Calculated properties

Compound, Symmetry, Case, Functional, Remark, Result
rhombohedral BaReF6(11-20) surface, No. 166, 3.7-Å-thick slab, HISS, -, electron affinity 2.5 eV
tetragonal Sc4BiSb2, No. 122, "neutral hydrogen in an interstitial position, 28-site supercell, all Δμ = 0 relative to the elemental phases", OFR2, doubtful: it includes the strain energy of another functional's geometry, E_f -0.3 eV